DFT results

zinc-blende GeSi (space group F-43m), Au at an interstitial site, ordered model, charge +1
functional: DFT-r2SCAN
remark: rough, as an atom is too loosely held to be harmonic
on-site force constant of Au along the softest direction: 1.6 eV/Å²
Au self-force constant in the principal direction of intermediate stiffness: 10.4 eV/Å²
Au self-force constant along the stiffest principal axis: 10.4 eV/Å²

clean (0001) surface of β-Si<sub>3</sub>N<sub>4</sub>, F atom (bonded to C, and to Si of the surface) of intact adsorbed CHF3, coverage 0.67 per nm²
functional: r²SCAN on r²SCAN+rVV10 geometries
remark: the surface is metastable, as it has a lower form; at best metastable, as a reacted form is lower; less sure, as electrons probably drifted into a level that the hole pulls down
net Bader charge of the core-ionized fluorine atom, core-hole charge included: -0.03 e
Bader electron gain ΔN of the adsorbate in response to core ionization (overestimates the transferred charge): 0.19

amorphous indium gallium oxide with an atomic In:Ga ratio of 1:1, H atom (neighbours In at 1.76 Å (which has 3 O), In at 1.99 Å (5 O); nearest O at 2.53 and 2.69 Å) at an O vacancy holding one H (charge +1; as H on metal; the missing O was bonded to 3 In and 1 Ga; nearest metals In at 2.5 Å, In at 2.5 Å, In at 2.7 Å, Ga at 2.7 Å and In at 3.0 Å)
functional: DFT-r2SCAN
remark: such values missed their lab check, which had only other elements; a learned potential made the glass; includes a lasting rearrangement of the glass
quadrupolar coupling C_Q(²H): 0.064 MHz
EFG tensor asymmetry: 0.32

diamond cubic elemental silicon, Zn–Ni complex (Zn<sub>Si</sub>–Ni<sub>i</sub>), charge -1, spin 1/2, about Cs symmetry, nucleus: Zn with 4 Si at 2.31 to 2.52 Å and 1 Ni at 2.38 Å, part of the defect, 2.38 Å from the atom with the most spin
functional: DFT-HSE06
remark: the isotropic part lacks core polarization
⁶⁷Zn Fermi contact parameter a: -3.48 MHz
⁶⁷Zn anisotropic hyperfine constant b (A∥ = a + 2b): 6.35 MHz

low-cristobalite SiO<sub>2</sub>(101) (single-silanol coverage: 4.9 nm⁻²), band of the O-H stretch of OH bonded to Hf and Si (one mode per cell) at the reacting site after the step Hf-O-H* + GaMe3 → Hf-O-GaMe2* + CH4 (earlier: HfCl4 binds at O-H and loses Cl as HCl, then H2O replaces the grafted group's Cl with OH, releasing HCl (three times)), 1.6 nm² cell
functional: rev-vdW-DF2
remark: not checked against measurements; the product may have lower forms
IR intensity per cell with the field normal to the surface: 15 km/mol

Ge dangling bond with three Ge back-bonds in the near-interface region of Ge(001) covered by GeO<sub>2</sub>, 1.5 Å into the Ge from interface 2, total charge 0, reaction: Ge• + HCl → Ge-Cl + H
functional: RPBE
remark: one path at one site in one model; an end point may not be fully relaxed; not checked against measurements
reaction energy ΔE<sub>r</sub> with non-interacting reactants and non-interacting products: 2.50 eV

monoclinic zirconium oxide, Ca–Cl complex (Ca<sub>Zr</sub>–Cl<sub>O</sub>), charge 0, spin 1/2, on the O site with 3 Zr at a mean 2.09 Å, about C1 symmetry, nucleus: Zr with 7 O at 2.06 to 2.24 Å, 2.22 Å from the atom with the most spin
functional: DFT-HSE06
remark: this charge is never the stable one; the isotropic part is numerically unsure by about 3 MHz; the isotropic part lacks core polarization
⁹¹Zr principal hyperfine coupling constant of smallest magnitude: 7.10 MHz
⁹¹Zr hyperfine interaction tensor eigenvalue of second-largest magnitude: 9.40 MHz
zirconium-91 principal hyperfine coupling (largest in magnitude): 9.59 MHz

diffusion of hafnium in bulk rhodium
functional: DFT-r2SCAN
remark: this method missed its lab check
energy difference between substitutional Hf and the most stable state of Hf there: 0.00 eV
energy of the Hf_Rh–V_Rh pair relative to the most stable Hf state there: 1.66 eV

amorphous gallium zinc oxide with an atomic Ga:Zn ratio of 1:2, Zn atom (bonded to 5 O; 3.91 Å from the defect) at an O vacancy holding one H (charge -1; as H on metal; the missing O was bonded to 1 Ga and 2 Zn; nearest metals Zn at 1.5 Å, Ga at 1.6 Å, Zn at 1.9 Å, Ga at 3.2 Å and Zn at 3.2 Å)
functional: HSE06 on r²SCAN geometries
remark: such values missed their lab check; a learned potential made the glass; metals trap two of the electrons, and in HSE06 such forms are almost never as stable as charge +1
nuclear quadrupole coupling constant C_Q of ⁶⁷Zn: -31.6 MHz

amorphous ZrO2 between TiN(001) electrodes with 5.2 more O per nm², O atom (bonded to 1 H at 0.98 Å, 1 Ti at 2.18 Å and 2 Zr at 2.32 to 2.50 Å; bonded to the added H; 2.0 Å into the amorphous ZrO2 from the electrode's outer plane) at interstitial H (2.0 Å into the amorphous ZrO2 from the electrode's outer plane) in a stack
functional: LAK ΔSCF on r²SCAN geometries
remark: atoms' shifts narrowly missed their lab check; one small model of the interface; the oxide's binding energies are probably too high
O 1s XPS peak position in binding energy (E<sub>F</sub> = 0, calibrated to one measured peak): 531.93 eV

polar orthorhombic (Pca21) HfO<sub>2</sub> with Mg on 3.12% of the cation sites and Nb on 6.25% of the cation sites, stress-free, one quasi-random Hf29Nb2MgO64 cell, lowest unconstrained path found for polarization reversal in 32 formula units
functional: DFT-r2SCAN
remark: not checked against measurements
energy barrier to polarisation reversal, ΔE<sub>b</sub>: 59.3 meV per formula unit

Zn-substituted GaSb (F-43m, 1.56% Zn occupancy on the Ga site, 2.7×10²⁰ cm⁻³), periodic array of neutral dopants, at the undoped r2SCAN+rVV10 lattice, no spin-orbit coupling
functional: LAK on r²SCAN geometries
remark: not checked against measurements
E<sub>V</sub> − E<sub>F</sub> (undoped host with the same number of holes in jellium): 0.164 eV